Calculated properties

## CuAcF6 (space group R-3m, no. 166)
SevenNet-0 (machine-learned potential) results
enthalpy of formation: -2.75 eV per atom

## Ni3La4Sb8 (space group P-4m2, no. 115)
rev-vdW-DF2 results
remark: doubtful: it includes the strain energy of another functional's geometry
enthalpy of formation: -0.81 eV per atom